Simulation summary

formula	case	method	remark	result
bare TiN(100)	F atom (in C4F6; bonded to C; F-C 1.30 Å; one of 2 alike) of reacted octafluorocyclobutane (split into C4F6 (on Ti) and 2 × F (on Ti)), coverage 0.86 per nm²	RPBE ΔSCF on r2SCAN+rVV10 geometries	not checked against measurements; other products may be lower; a charge-transfer final state, so the main line may lie higher	ΔEB(F 1s) relative to C-bonded F in C4F8 gas with the surface's pre-adsorption work function added -2.82 eV
interstitial molecular O2 in amorphous indium gallium oxide (In:Ga = 1:2)	sites beside voids, averaged	r2SCAN meta-GGA	a learned potential made the glass; not checked against measurements, and a related check on crystals missed	(0/2-) charge transition level below the CBM 0.60 eV; (0/-) charge transition level below the CBM 0.76 eV; (-/2-) charge transition level below the CBM 0.44 eV
F interstitial at the asymmetric 70° (10 -6 -4 1)/(8 -6 -2 -9) grain boundary in hcp Ru	ML-potential energy ranking 11 of 79 (1 = lowest energy), solute loading 0.99 atoms per nm²	RPBE	not checked against measurements	segregation energy relative to the most stable bulk Ru site (negative = bound) -1.97 eV
a-InGaZnO4 (cooling rate 3 K/ps)	O atom (bonded to 2 In, 1 Ga and 1 Zn; 3.14 Å from the defect) at an O vacancy (charge +2; the missing O was bonded to 3 In; nearest metals In at 1.9 Å, In at 2.3 Å, In at 2.3 Å, Ga at 3.0 Å and Ga at 3.5 Å)	r2SCAN meta-GGA	not checked against measurements; a learned potential made the glass; without the cell's charged background, about 0.2 eV higher per unit of positive charge; with the core hole its sign may differ	initial-state O 1s core-level binding energy shift relative to the O average in the defect-free film 0.42 eV; initial-state contribution to the O 1s binding energy shift, referenced to the same atom with no defect present 0.20 eV
gas-phase dissociation SnMe3(OCH2CF3)⁺ → SnMe3⁺ + OCH2CF3	-	ωB97M-V//ωB97X-D3(BJ)	not checked against measurements	fragmentation energy at 0 K 1.19 eV
OH-terminated amorphous SiO2 (4.1 OH nm⁻²)	reaction O-H* + HfCp(NMe2)3 → O-Hf(C5H5)(NMe2)2* + HNMe2 (HfCp(NMe2)3 = (cyclopentadienyl)tris(dimethylamido)hafnium) at a full inhibitor layer of butyl(dimethylamino)dimethylsilane (bound by SiMe2(nBu)(NMe2) + H* → SiC6H15* + C2H7N; 2.1 per nm²), less one molecule per cell,, 1.45 nm² periodic slab, gas held at 10 Pa	transition-state theory on optB88-vdW//r2SCAN+rVV10	not checked against measurements; an unconfirmed saddle; one patch of a glass that a learned potential made; the slab has a lower form; with estimated vibrations	log10 of the net rate per site in s⁻¹ at 150 °C, ignoring competing reactions 4.1; log10 of the net rate per site in s⁻¹ at 250 °C, ignoring competing reactions 4.1; log10 of the net rate per site in s⁻¹ at 350 °C, ignoring competing reactions 4.0
NiAl(110) (clean surface)	O atom (bonded to C, and to Al of the surface) of intact adsorbed HCOOH, at a coverage of 1.08/nm²	RPBE ΔSCF on r2SCAN+rVV10 geometries	not checked against measurements	ΔEB(O 1s) relative to C-bonded O in HCOOH gas with the surface's pre-adsorption work function added -3.54 eV
near-interface Si dangling bond with three C back-bonds at SiO2/4H-SiC(11-20)	0.8 Å into the 4H-SiC from interface 2, total charge 0, reaction: Si• + H2 → Si-H + H	LC-ωPBE	one path at one site in one model; the H2 is bound to the site; the same calculation in HSE06 missed its lab check	energy of the reaction-path starting point relative to the neutral dangling bond and H2 at infinite separation 1.23 eV; saddle-point energy relative to the neutral dangling bond and H2 at infinite separation 1.29 eV; FS energy referenced to the separated reactants, neutral dangling bond and gas-phase H2 1.18 eV; total-energy change from separated reactants to separated products 0.75 eV